Calculated properties

B1 indium nitride; LDA; formation enthalpy -0.03 eV per atom; vs experimental value: InN (P63mc): formation enthalpy = -4.2 kcal/mol, or -0.0911 eV/atom (298 K)
Mn3Al (I4/mmm); PBEsol; N(E) within ~0.2 eV of EF 0.967 states/eV per atom; average vF 2.564 10⁵ m/s; DOS spin polarization near EF -47.48 %; maximum local spin moment 2.388 μ_B
GaAl6N7 (R3m), at 20 GPa; PBE+D3; cell volume per atom 9.8 Å3/atom
ordered Mo0.75W0.25S2 (Imm2), +1.5% biaxial strain in the (010) plane; PET-OMAD-S+D3(BJ) (machine-learned potential); cell volume per atom 16.7 Å3/atom
LiNi3Cu3Sn (Amm2), -2.4% biaxial strain in the (100) plane; r2SCAN; length of lattice vector a 4.257 Å; unit-cell parameter b 5.062 Å; lattice constant c 8.825 Å; density 8.598 g/cc; mean NN distance 2.475 Å; min. Cu–1NN distance 2.453 Å
In3ScO6 (R3), -2.25% biaxial strain in the (0001) plane; PBE; cell volume per atom 12.8 Å3/atom
2H-CuInO2 (P63/mmc), +1.6% biaxial strain in the (11-20) plane, other dimensions held; PBEsol; mean NN distance 1.938 Å; min. In–1NN distance 2.204 Å; longest In bond length in the first coordination shell 2.219 Å
SnP (P-6m2); PBE+D3(BJ); N(E) within ~0.2 eV of EF 0.386 states/eV per atom; average vF 10.61 10⁵ m/s; relative energy E_rel (reference: I4mm structure) 181.8 meV atom⁻¹
YLuSi2O7 (C2), +1.6% uniaxial strain along [001], other dimensions held; PBEsol; me* 0.47 m₀
Ga4P3As (Amm2), at 1.5 GPa; PBE; direction-averaged hole mass mh (harmonic mean) 0.172 m₀
Au7Cu (C2/m), +3% biaxial strain in the (100) plane; PBEsol (remark: doubtful: the k-mesh, or the interpolation on it, may be too coarse); N(E) within ~0.2 eV of EF 0.293 states/eV per atom
Pb2TiNbO6 (P4/mmm); SevenNet-0 (machine-learned potential); formation enthalpy -2.14 eV per atom